Computed values

Ga2NP in P3m1, (11-20) surface, 7.0 Å film / vdW-DF-C09 (remark: doubtful: it includes the strain energy of another functional's geometry) / E_surf 0.62 J m⁻²
TiNiGe in Pnma, (100) surface, 9.2 Å film / PET-MAD-S 1.6 (machine-learned potential) / E_surf 2.40 J m⁻²
Au (gold), (111) slab, 16.5 Å thick film / WC / E_surf 0.98 J m⁻²; vs measured: Au (Fm-3m): mean surface energy = 1.41 J/m² (near melting point)
(112̄0) TaAl surface in P6̄m2, 8.8 Å thick film / WC (remark: doubtful: it includes the strain energy of another functional's geometry) / E_surf 2.29 J m⁻²
(112̄0) NiPt surface in P6̄m2, 9.4 Å thick film / PBEsol / E_surf 2.25 J m⁻²
Pd2Ga in Pnma, (001) surface, 11.7 Å film / PET-OMAD-S (machine-learned potential) / E_surf 1.62 J m⁻²
iridarsenite (iridium diarsenide), (010) slab, 12.2 Å thick film / r2SCAN / E_surf 1.50 J m⁻²
(110) L21 ScAu₂In surface, 9.5 Å thick film / r²SCAN+rVV10 (remark: doubtful: it includes the strain energy of another functional's geometry) / E_surf 1.28 J m⁻²
(0001) D024 HfPd₃ surface in P6₃/mmc, 20.9 Å thick film / r2SCAN (remark: doubtful: it includes the strain energy of another functional's geometry) / E_surf 1.70 J m⁻²
(010) Ag₂CuSn surface in P2₁/m, 9.1 Å thick film / r2SCAN / E_surf 0.74 J m⁻²
InScAl2O6 in P21/c, (001) surface, 10.3 Å film / PBEsol (remark: doubtful: it includes the strain energy of another functional's geometry) / E_surf 1.10 J m⁻²
(100) Ga₂Al₃Sb₅ surface in Imm2, 8.7 Å thick film / r2SCAN / E_surf 0.62 J m⁻²